formula, system, functional, remark, "C 1s binding energy (referenced to the vacuum level of the adsorbate-free surface, calibrated to one measured line) [eV]"
α-cristobalite SiO2(101) with 4.9 Q³ silanols/nm², "C atom (in C7H12NZr; bonded to 3 H and N; one of 2 alike) of the adsorbed product of the step O-Zr(C5H5)(NMe2)2* → O-ZrH(C5H5)(NMe2)* + MeN=CH2 (earlier: ZrCp(NMe2)3 binds at O-H and loses NMe2 as HNMe2), adsorption density 0.61 nm⁻²", r2SCAN ΔSCF on r2SCAN+rVV10 geometries, "its lab check passed, but had no case like this; the product may have lower forms", 290.92